Mo(110), with half a layer of O in threefold hollows (2×1), O atom (in C4H9O; bonded to C, and to 2 Mo of the surface) of reacted Hf(OtBu)4 (split into C12H27HfO3 (on O) and C4H9O (on Mo)), coverage 0.55 per nm²; r2SCAN+rVV10 (remark: other products may be lower); bonded O–C distance: 1.48 Å; distance from O to the nearest surface Mo atom: 2.09 Å; O-Mo bond length to surface (max): 2.13 Å; height h above the top non-H atom of the adsorbate-free slab: 0.7 Å
bare In0.5Ga0.5As(110), surface As atom (bonded to 2 Ga and In, and to Si of the adsorbate; 0.5 Å below the adsorbate-free surface's top heavy atom) beside reacted SiCl4 (split into Cl3Si (on As) and Cl (on Ga)), coverage 0.69 per nm²; r2SCAN ΔSCF on r2SCAN+rVV10 geometries (remark: its lab check passed, but had no case like this; the alloy is an ordered stand-in; its calibration, in a metal, may not carry over; other products may be lower); As 3d5/2 binding energy (referenced to the vacuum level of the adsorbate-free surface, calibrated to one measured line): 46.12 eV
O vacancy defect near the interface of an amorphous SiO$_2$ film with a β-Ga$_2$O$_3$($\bar{2}$01) substrate, 3.0 Å from interface 2 on the β-Ga$_2$O$_3$ side, 4-fold Ga-coordinated site; TASK (remark: one site in one model; a metastable level in HSE06; includes a wider rearrangement of the stack; not converged with the cell's size; the same calculation in HSE06 missed its lab check); (+2/+1) defect level above E$_V$ of β-Ga$_2$O$_3$: 4.18 eV
a-In–Ga–Zn–O with cation ratio In:Ga:Zn = 2:1:3, O atom (bonded to 2 Ga and 1 Zn; 3.14 Å from the defect) at an O vacancy (charge 0; the missing O was bonded to 3 In; nearest metals In at 1.9 Å, In at 2.0 Å, In at 2.6 Å, Ga at 2.7 Å and Ga at 3.2 Å); r2SCAN (remark: such values missed their lab check; a learned potential made the glass); electric quadrupole coupling constant C_Q of the O-17 nucleus: 4.71 MHz; η (EFG): 0.32
elementary step NbF$_5$* → NbF$_4$* + F* on the F-precovered (13.7 per nm²) Si-terminated NbSi$_2$(10$\bar{1}$2) surface, A = 1.53 nm²; harmonic transition-state theory on r2SCAN+rVV10//rev-vdW-DF2 (remark: the same calculation in rev-vdW-DF2 missed its lab check on clean surfaces' barriers; the surface itself rearranges; an adsorbed state may be short-lived; it may split as it lands; the layer rearranges into a higher form than its reference, and a lower one may exist; may include a further rebuilding of the surface; no saddle, and the path may rise further; may be too fast, as any rise to the separated fragments isn't counted); log10 of the forward rate coefficient in s⁻¹ at 200 °C: -14.2; log10 of the forward rate coefficient in s⁻¹ at 300 °C: -10.0; log10 of the forward rate coefficient in s⁻¹ at 400 °C: -7.1
Hf$_2$Si$_2$O$_5$N$_2$ in non-crystalline form, reaction Si-O + H2 → Si-H + H-O of one molecule with one Si-O bond, local geometry of one bond chosen for a low-lying saddle point: length 1.64 Å, target Si attached to 3 O and 1 N, departing O attached to 1 Si and 2 Hf at 90° and 138° relative to the bond; r2SCAN on r2SCAN+rVV10 geometries (remark: the same calculation in r2SCAN+rVV10 missed its lab check on reaction energies; a learned potential made the glass; other bonds change too; the search is unsure in glasses with a metal; the attacked bond doesn't fully break); ΔE$_r$ with respect to the isolated gas molecule and the empty glass host (exothermic if < 0): 1.11 eV
O_i point defect near the interface of a-Al$_2$O$_3$ on a-SiO$_2$, 0.7 Å deep in a-SiO$_2$ from interface 2, coordination 1 Al + 1 Si (q = +1), 1 Al + 1 Si (q = -2); HSE06 (remark: one site in one model; the defect moves or rebonds away from this site; its depth differs with its charge; this method missed its lab check); E(-1/-2) − E$_V$, with E$_V$ of amorphous SiO$_2$: 2.61 eV; separation between the amorphous SiO$_2$ conduction-band edge and the -1/-2 trap level, E$_C$ − E$_t$: 4.86 eV
Al(CH$_3$CH(CH$_2$)CH$_3$)F$_2$ adsorbed on Al/Ru-terminated RuAl(110); RPBE//rev-vdW-DF2 (remark: the same calculation in rev-vdW-DF2 missed its lab check); E$_{ad}$ (negative = bound): -0.63 eV; reaction energy to form it from solid aluminum and gaseous CH$_4$, HF and H$_2$: -0.03 eV
Ni interstitial in hydrogenated amorphous silicon carbonitride (a-SiCN:H, 21 at.% H), charge q = +2, E$_F$ − E$_{VBM}$ = E$_g$/2, mean of the per-cell minimum-energy sites; PBEsol on r2SCAN geometries (remark: not checked against measurements; the glass is a bond-switching model; the guest binds to a flaw of the glass in some cells; the glass settled further in some cells); E$_{sol}$ vs. bulk Ni: 1.75 eV; solution energy relative to an isolated Ni atom: -3.71 eV
hydroxylated monoclinic HfO2(-111), with 2.3 terminal OH and 2.3 bridging OH per nm², those unreacted O-H bonds that were held in place (4 per cell) around the step O-H* + AlMe3 → O-AlMe2* + CH4, 1.3 nm² cell; finite-field PBEsol (remark: not checked against measurements; each bond is taken as a local mode); ΣI_IR of their stretches (before the step, E ∥ surface normal): 104 km/mol
CdTe, interstitial tellurium (Te$_\text{i}$), spin magnetic moments of 0 and 1 μB in charge states +2 and +1, respectively; HISS + one-dimensional multiphonon theory with HSE06 coupling (remark: the same atoms are lower as another defect; one vibration describes it poorly; such values missed their lab check badly, and real capture can be far faster); direct nonradiative multiphonon hole capture cross section at T = 300 K, initial charge state +1: 5.1e-24 cm²
pristine (001) facet of C54-type TiSi$_2$, surface Ti atom (bonded to 7 Si, and to Br of the adsorbate; level with the adsorbate-free surface's top heavy atom) beside adsorbed atomic Br, areal coverage of 0.64 per square nanometer; r2SCAN ΔSCF on r2SCAN+rVV10 geometries (remark: its lab check passed, but had no case like this; the thin slab distorts; the surface is metastable, as it has a lower form; includes a rearrangement of the slab; its calibration, in a metal, may not carry over; a bond of the surface opens); Ti 2p3/2 core-level binding energy relative to E$_F$ (calibrated against one experimental peak): 454.01 eV
a-In–Ga–Zn–O with cation ratio In:Ga:Zn = 1:1:4, O atom (bonded to 2 In and 1 Ga at 1.88 to 2.24 Å), no defects, quench #5; r2SCAN (remark: such values missed their lab check; a learned potential made the glass; the sign means little, as η is near 1); electric quadrupole coupling constant C_Q of the O-17 nucleus: -3.86 MHz; η (EFG): 0.99
perovskite CaTiO$_3$ with 1 Ca replaced by Nd and 1 Ti by Al in a supercell of 8 formula units, stress-free P1 structure, one SQS configuration, axes of the pseudocubic cell with a ≤ b ≤ c; PBEsol (remark: not checked against measurements); length of lattice vector a: 3.794 Å; length of lattice vector b: 3.799 Å; length of lattice vector c: 3.809 Å; V/Z: 54.90 Å^3
CH$_2$ on CH$_3$-covered, Si-terminated Mo$_3$Si(110) (CH$_3$ coverage 7.4 nm⁻²), A = 1.35 nm²; rev-vdW-DF2 (remark: the layer rearranges into a lower form than its reference); minimum adsorbate–surface C–Si distance: 2.00 Å; minimum adsorbate–surface C–Mo distance: 2.17 Å; minimum adsorbate–surface H–Mo distance: 1.90 Å; maximum C-H bond length within the adsorbate: 1.19 Å
Ta interfacial diffusion along the coincidence boundary between Rh(111) and 3C-SiC(111) terminated by Si, surface cell ratio 4:3, misorientation 30°, ε1 = 0.7% and ε2 = 0.7% in SiC; PBEsol (remark: the same calculation in r2SCAN missed its lab check; an idealized interface); segregation energy, E$_{seg}$, with respect to the most stable bulk site in Rh (negative for attraction): -0.12 eV
Al at the Σ9 (114)[1$\bar{1}$0] symmetric tilt grain boundary in fcc Ir, substitutional at Ir site, 3.19 solute atoms/nm²; LAK + Landauer transport (remark: the same calculation in r2SCAN missed its lab check on pure metals' clean boundaries; a lower structure may exist; may not be converged); change in specific resistance relative to the clean grain boundary: 0.119 fΩ m²; areal resistance: 0.688 fΩ m²; ⟨R⟩, average electron reflection probability: 58.1 %; ballistic Landauer conductance per unit area: 0.8448 ×10¹⁵ S/m²
IrAl$_3$ (10$\bar{1}$0) (space group P6$_3$/mmc), Na3As-type structure, 18.5 Å slab, relaxed in the 1×1 cell, a cut that shares one atomic plane's atoms between the two sides, with Al outermost on both sides; r2SCAN; work function Φ: 3.74 eV
amorphous ternary oxide containing indium and gallium in a mole ratio of 3 to 1, O atom (bonded to 4 In; 2.91 Å from the defect) at interstitial H (charge +1; as a hydroxyl; nearest metals In at 2.4 Å, In at 2.4 Å, In at 2.8 Å, In at 2.9 Å and In at 2.9 Å); r2SCAN (remark: such values missed their lab check; a learned potential made the glass); electric quadrupole coupling constant C_Q of the O-17 nucleus: -2.45 MHz; η (EFG): 0.63
thermal ALD of Ni2Al3 on Al-terminated Ni2Al3(10-11) from Ni(dmap)2, then Al(CH3)2Cl, then H2, doses: 10 Pa for 2 s then 100 Pa for 10 s then 100 Pa for 10 s, with 5 s purges, dmap: 1-dimethylamino-2-propoxide; a mean-field microkinetic model on RPBE//rev-vdW-DF2 (worse than guessing on published processes) (remark: this model missed its lab check; growth from the precursor alone may be false; the precursor already loosens a ligand as it lands; the model has no sink for the precursor's carbon, so any that stays limits growth; saturation is unsure, as dense layers rebuild the surface; no growth of Ni2Al3; that may be false, as this functional puts deposition too far uphill); net Al GPC at 100 °C: 0.00 atoms/nm²; net Ni GPC at 100 °C: 0.00 atoms/nm²
gas-phase ion-pair formation e⁻ + Hf(OMe)3(OSiMe3) → Hf(OMe)3⁺ + OSiMe3⁻ + e⁻; B2GP-PLYP-D3(BJ)//ωB97X-D3(BJ) (remark: not checked against measurements); thermochemical threshold at 0 K: 9.05 eV
Rh(111) (clean surface), ordered monolayer of the thiol C6H5F9S (R-SH → RS* + ½ H2, R = 1H,1H,2H,2H-perfluorohexyl); optB88-vdW on rev-vdW-DF2 geometries (remark: not checked against measurements; a small difference, which magnifies errors); ΔE$_{rxn}$ per additional molecule for a coverage change from 2.30 to 2.68 nm⁻² (exothermic if negative): -3.4 eV; ΔE$_{rxn}$ per additional molecule for a coverage change from 2.68 to 3.22 nm⁻² (exothermic if negative): -2.8 eV
tetragonal SrTiO$_3$ (space group I4/mcm), cobalt atom occupying a titanium lattice site (CoTi), spin magnetic moments of 2 and 1 μB in charge states +1 and 0, respectively; HISS (remark: the same atoms are lower as another defect; the spin is unsure; depends on the cell's size; may include a distortion of the host itself); mass-weighted lattice relaxation ΔQ between the +1 and 0 charge states: 2.25 amu^½ Å; largest single-atom relaxation between charge states +1 and 0: 0.16 Å
amorphous In-Ga oxide (In:Ga = 1:2), O atom (bonded to 2 In and 2 Ga; 3.27 Å from the defect) at an O vacancy (charge +2; the missing O was bonded to 3 Ga; nearest metals Ga at 2.0 Å, Ga at 2.1 Å, Ga at 2.2 Å, In at 3.2 Å and Ga at 3.7 Å); r2SCAN (remark: not checked against measurements; a learned potential made the glass; includes a lasting rearrangement of the glass; without the cell's charged background, about 0.2 eV higher per unit of positive charge; with the core hole its sign may differ); initial-state oxygen 1s core-electron binding energy minus its mean value in the film without defects: 1.03 eV; initial-state oxygen 1s core-electron binding energy minus that of the same atom without the defect: 0.13 eV
amorphous In-Ga-Zn oxide (In:Ga:Zn = 3:2:1), O atom (bonded to 2 In, 1 Ga and 1 Zn at 1.89 to 2.19 Å), defect-free, quenched sample 3; HSE06 on r2SCAN geometries (remark: such values missed their lab check; a learned potential made the glass); electric quadrupole coupling constant C_Q of the O-17 nucleus: 1.70 MHz
fluorinated m-HfO$_2$($\bar{1}$11) with 18.3 F/nm², reaction Hf(NH3)* + NH3(g) → Hf(NH3)2* at a top Hf atom (originally bonded to 6 F; already out on the surface, 6.3 Å from its lattice site), reconstructed surface, 1.31 nm² cell; r2SCAN+rVV10 (remark: not checked against measurements; the surface has many rebuilt forms, and lower ones may exist; the surface is metastable, as it has a lower form); ligand-uptake reaction energy: -1.55 eV
monoclinic ZrO$_2$ (space group P2$_1$/c), nickel atom occupying a zirconium lattice site (NiZr), spin magnetic moments of 2 and 1 μB in charge states -2 and -3, respectively; HISS (remark: one vibration describes it poorly; from an extrapolated curve; such values missed their lab check); dimensionless Huang–Rhys coupling constant S for the defect relaxing in charge state -3 from its charge -2 geometry: 68
reaction Al(CH3)2Cl* → Al(CH3)Cl* + CH3* on Al-terminated γ-TiAl(110) precovered with 17.5 F per nm², A = 1.37 nm²; r2SCAN+rVV10//rev-vdW-DF2 (remark: the same calculation in rev-vdW-DF2 missed its lab check on clean surfaces' barriers; the layer has a lower arrangement that the search missed; the barrier may be too high, as the path starts above the reactants' lowest state; the surface itself rearranges; the search may have missed a lower arrangement of the layer; may include a further rebuilding of the surface; DFT didn't follow the whole path; the slab's lower magnetic state isn't used; it binds differently on the clean surface); change in transition-state energy from the clean surface, with both energies relative to the gas: 1.11 eV
a-In–Ga–Zn–O with cation ratio In:Ga:Zn = 1:1:2, Zn atom (bonded to 5 O; 3.73 Å from the defect) at an O vacancy holding one H (charge -1; as H on metal; the missing O was bonded to 2 In and 2 Zn; nearest metals Zn at 1.7 Å, Zn at 2.0 Å, In at 2.1 Å, In at 2.1 Å and In at 3.1 Å); r2SCAN (remark: such values missed their lab check; a learned potential made the glass; it may ionize in a larger cell; metals trap two of the electrons, and in HSE06 such forms are almost never as stable as charge +1); C_Q(⁶⁷Zn): 17.0 MHz; η (EFG): 0.12
RuO4 adsorbed on bare β-Ga2O3(010), coverage 0.73 per nm², intact; rev-vdW-DF2//r2SCAN+rVV10 (remark: not checked against measurements; the gap nearly closes, so it's sensitive to the cell and method; the surface is metastable, as it has a lower form); energy of adsorption, negative when adsorption is favorable: -1.44 eV
chlorine-passivated Si$_{0.5}$Ge$_{0.5}$(100)-2×1 surface with a single Cl bonded to every dimer atom, etch step H(g) → H (on the site's neighbour Si), with the surface's Si-Si parted (the first reaction of H• near the Ge-Si back bond of (*Ge)(*Si)(*SiCl)GeCl), near the site: one Si that starts bonded to Si at 2.35, Si at 2.37, Si at 2.38 and Ge at 2.41 Å, 1.22 nm² cell; r2SCAN+rVV10 (remark: one random arrangement of the alloy; the saddle may be that of another motion); Si-H distance at the transition state (a bond that the reaction forms): 4.21 Å
zinc-blende ZnSe (space group F-43m), Ge on Zn's site, charge +2; HSE06; isotropic on-site force constant of Ge: 12.9 eV/Å²